Simulation summary

compound, symmetry, method, volume [Å^3/atom]
Ba2PI, R3m, r2SCAN+rVV10, 39.9